Calculated properties

formula & space group & case & method & remark & substitution energy [eV] \\
\hline
trigonal magnesium zinc oxide Mg$_{2}$ZnO$_{3}$ & No. 156 & Ga at the Zn position ($\mathrm{Ga_{Zn}}$) (site 1 of 2), 1-in-6 replacement & MACE-MPA-0 (machine-learned potential) & - & -0.1 \\
2H-WS2 & P63/mmc & V substituting for W, under +4.5% of biaxial strain in the (0001) plane, 1 in 8 & PBE+D3(BJ) & - & -0.2 \\
trigonal Mg$_{3}$SbBi & No. 156 & In at the Mg position ($\mathrm{In_{Mg}}$) (next to 3 Bi and 3 Sb), -0.8% biaxial strain in the (0001) plane, 1/18 doping & PET-MAD-S 1.6 (machine-learned potential) & - & 0.9 \\
rhombohedral gallium aluminum oxide GaAlO$_{3}$ & No. 146 & Zn at the Al position ($\mathrm{Zn_{Al}}$) (site 2 of 2), 1-in-8 replacement & MACE-MPA-0+D3(BJ) (machine-learned potential) & - & 4.9 \\
zinc-blende CdSe & - & I at the Se position ($\mathrm{I_{Se}}$), 1-in-16 replacement & DFT-PBEsol & doubtful & 0.7 \\
ScAl5N6 & R3 & C substituting for N (site 4 of 4), 1 in 12 & DFT-PBE & - & 4.1 \\
cristobalite-type BPO4 & I-4 & V substituting for P, 1 in 5 & DFT-r2SCAN & - & 0.3 \\
rhombohedral cadmium sulfide CdS & No. 160 & Cu at the Cd position ($\mathrm{Cu_{Cd}}$), -0.75% biaxial strain in the (111) plane, 1/16 doping & DFT-PBEsol & - & 1.5 \\